Simulation summary

[DFT-r2SCAN] orthorhombic LiH2PO3 in Pna21, orthorhombic: density = 2.03 g/cm3, decomposition energy ΔEd (compound minus competing phases) = 2 meV/atom, cohesive energy Ec = 4.36 eV/atom; vs expt.: density 2.02 g/cm³ (single crystal)
[DFT-r2SCAN] Ti6O in P-31c: density = 4.73 g/cm3, decomposition energy ΔEd (compound minus competing phases) = -12 meV/atom, cohesive energy Ec = 5.31 eV/atom, total DOS at the Fermi energy = 0.53 per eV per atom
[DFT-r2SCAN] Hf2Zr2O in P4/mmm: density = 9.98 g/cm3, decomposition energy ΔEd (compound minus competing phases) = 55 meV/atom, cohesive energy Ec = 6.55 eV/atom, total DOS at the Fermi energy = 0.665 per eV per atom
[DFT-r2SCAN] orthorhombic W3CoB3 in Cmcm, orthorhombic: density = 14.94 g/cm3, decomposition energy ΔEd (compound minus competing phases) = -12 meV/atom, cohesive energy Ec = 7.17 eV/atom, total DOS at the Fermi energy = 0.38 per eV per atom
[DFT-r2SCAN] laurionite-type Pb(OH)I: density = 6.59 g/cm3, decomposition energy ΔEd (compound minus competing phases) = -33 meV/atom, cohesive energy Ec = 3.36 eV/atom; vs expt.: density 6.827 g/cm³ (iodolaurionite, single crystal, 288 K, specific gravity)
[DFT-r2SCAN] orthorhombic Nb4BeC2 in Cmcm, orthorhombic: density = 7.32 g/cm3, decomposition energy ΔEd (compound minus competing phases) = -3 meV/atom, cohesive energy Ec = 6.94 eV/atom, total DOS at the Fermi energy = 0.35 per eV per atom
[DFT-r2SCAN] monoclinic Ba4NdIr3O12 in C2/m, monoclinic: density = 8.02 g/cm3, decomposition energy ΔEd (compound minus competing phases) = -3 meV/atom
[DFT-r2SCAN] tetragonal Pr2Ni2Cd in P4/mbm, tetragonal: density = 7.78 g/cm3, decomposition energy ΔEd (compound minus competing phases) = 22 meV/atom, total DOS at the Fermi energy = 0.63 per eV per atom
[DFT-r2SCAN] GaNb3N4 in Pm-3m: density = 7.82 g/cm3, decomposition energy ΔEd (compound minus competing phases) = 445 meV/atom, cohesive energy Ec = 5.88 eV/atom, total DOS at the Fermi energy = 0.51 per eV per atom
[DFT-r2SCAN] rhombohedral CsPrS2 in R-3m, rhombohedral: density = 4.38 g/cm3, decomposition energy ΔEd (compound minus competing phases) = -149 meV/atom
[DFT-r2SCAN] monoclinic ZrCu in Cm, monoclinic: density = 7.40 g/cm3, decomposition energy ΔEd (compound minus competing phases) = 21 meV/atom, cohesive energy Ec = 4.93 eV/atom, total DOS at the Fermi energy = 0.87 per eV per atom; vs expt.: ZrCu (amorphous, metallic glass): density 7.33 g/cm³
[DFT-r2SCAN] CaGeO3 perovskite in Pnma: density = 5.15 g/cm3, decomposition energy ΔEd (compound minus competing phases) = 65 meV/atom, cohesive energy Ec = 5.37 eV/atom; vs expt.: density 5.17 g/cm³ (perovskite)